Computed values

Calculations on the second intermediate formed as aqueous H₂O₂ oxidizes the Si-Sn bond of SiF₃-SnH₃ (cluster model of SiGeSn) (3 further explicit waters, etchant at 1 mol/L, multistep oxidation; at this point: adduct) with B3LYP-D4/C-PCM yield a Si-Sn distance (bond to the leaving group) of 2.637 Å.

With B3LYP-D4/C-PCM, we obtain for the first intermediate in the aqueous oxidation of the Si-Sn bond of SiH3-SnH3 (a cluster model of SiGeSn) by HO2⁻ (3 further explicit waters, etchant at 1 mol/L, multistep oxidation; at this point: adduct) a Si-Sn distance (bond to the leaving group) of 2.618 Å, a Si-O distance (new bond) of 1.934 Å and an angle between the new bond and the bond to the leaving group of 82 degrees.